Simulation summary

Ni solute atom in the [001]-tilt Σ5 (310) symmetric grain boundary of bcc Mo, preferred interstitial site, areal solute density 1/0.78 nm⁻² | r2SCAN meta-GGA (remark: this method missed its lab check) | segregation energy from a substitutional site in bulk Mo (negative if bound): -0.70 eV